Simulation summary

| Crystal | System | Functional | Remark | Transition level above valence band of amorphous In2O3 (+4/+3) [eV] |
|---|---|---|---|---|
| V_O with NH added, near the amorphous HfO2/amorphous In2O3 interface | 5.4 Å into the amorphous HfO2 from interface 1 | HSE | one site in one model; a metastable level; the passivant doesn't stay bonded at the defect; includes a wider rearrangement of the stack; this method missed its lab check | 1.42 |